First-principles data

HSE06 gives Co on Ge's site in diamond-cubic Ge (Fd-3m) (at the measured lattice, charge 0, spin 1/2, about C3v symmetry, nucleus: Ge with 1 Co at 2.35 Å and 3 Ge at 2.45 Å, 2.35 Å from the atom with the most spin) (remark: may be spin-contaminated; the isotropic part lacks core polarization) a smallest-magnitude principal value of the ⁷³Ge hyperfine tensor of -32.9 MHz, a ⁷³Ge principal hyperfine coupling constant of intermediate magnitude of -33.9 MHz and a germanium-73 hyperfine interaction along the principal axis of strongest coupling of -33.9 MHz.